Simulation summary

1. fcc Cu (perfect crystal), stretched perpendicular to the (55-1) plane at 0 K, zero lateral and shear strain, smallest unit cell, which cannot slip, positive values tensile: r2SCAN meta-GGA normal stress (at 18% strain) 20.6 GPa, normal stress (at 21% strain) 21.4 GPa, normal stress (at 24% strain) 21.9 GPa, normal stress (at 27% strain) 22.0 GPa, normal stress (at 27.75% strain) 22.0 GPa, normal stress (at 28.5% strain) 22.0 GPa